DFT results

crystal & symmetry & case & method & remark & result \\
\hline
extra Na atom in low-density amorphous SiO$_2$ & - & ensemble mean over amorphous models, lowest-energy site in each & r2SCAN & not checked against measurements; the glass is a bond-switching model; charge or spin leaves the guest in some cells & transition level above valence band (+1/0) 5.63 eV \\
CHF$_3$(ads) on freestanding ML-MoS$_2$ & - & non-dissociative adsorption, θ = 0.72 nm⁻² & rev-vdW-DF2//r2SCAN+rVV10 & not checked against measurements & adsorption energy (negative if bound) -0.16 eV \\
splitting of CH$_2$CCC* into co-products CH$_2$C* and C2* on the (10$\bar{1}$5) face of ruthenium & - & - & rev-vdW-DF2 & this method missed its lab check & activation barrier from the adsorbed reactant 0.93 eV \\
diamond cubic Si & - & Ge$_{\mathrm{Si}}$–N$_{\mathrm{i}}$ center, charge -1, C1 symmetry, local vibrational mode: the 2nd highest of 2 & r2SCAN & - & share of the mode's kinetic energy (on a Si 1.64 Å from the defect's N, the higher in share of 2 such) 0.40; share of the mode's kinetic energy (on a Si 1.64 Å from the defect's N, the lower in share of 2 such) 0.40; share of the mode's kinetic energy (on the defect's N) 0.19 \\
bare Mo(110) slab & - & reaction MoO2(acac)2 → MoO(acac)2* + O* (MoO2(acac)2 = bis(acetylacetonato)dioxomolybdenum), 1.54 nm² supercell & optB88-vdW//r2SCAN+rVV10 & not checked against measurements; a structure isn't fully relaxed; other bonds change too & reaction energy (from the separated reactants to the adsorbed products, with the surface annealed) -6.54 eV \\
amorphous 10:1:1 indium-gallium-zinc oxide & - & O atom (bonded to 3 In; 3.54 Å from the defect) at an O vacancy (charge +2; the missing O was bonded to 4 In; nearest metals In at 2.3 Å, In at 2.4 Å, In at 2.4 Å, In at 2.8 Å and In at 3.4 Å) & r2SCAN & not checked against measurements; a learned potential made the glass; without the cell's charged background, about 0.2 eV higher per unit of positive charge; with the core hole its sign may differ & initial-state O 1s binding-energy shift (relative to its element's mean in the defect-free film) -0.25 eV; initial-state O 1s binding-energy shift (relative to the same atom without the defect) -0.13 eV \\
adsorbed NH$_2$ on the Ni-terminated (100) surface of δ-Ni$_2$Si (axis setting b < a < c) & - & surface cell area 1.05 nm² & rev-vdW-DF2 & - & work function (1.0 per nm²) 4.48 eV; mean Bader charge per adsorbate (1.0 per nm²) -0.62 e; work function (3.8 per nm²) 3.48 eV; mean Bader charge per adsorbate (3.8 per nm²) -0.66 e; work function (5.7 per nm²) 2.90 eV; mean Bader charge per adsorbate (5.7 per nm²) -0.67 e \\
Cu & #225 & point defect Ge$_{\mathrm{Cu}}$ & RPBE + defect scattering theory & - & residual resistivity in the dilute limit 3.42 μΩ cm per at.% \\